Computed values

crystal & space group & method & remark & hole mass (harmonic mean over directions) [m_e] \\
\hline
SrGeBr6 & Fm-3m & PBEsol+D3(BJ)-ATM & doubtful: the gap is so narrow that the bands may be inverted & 1.464 \\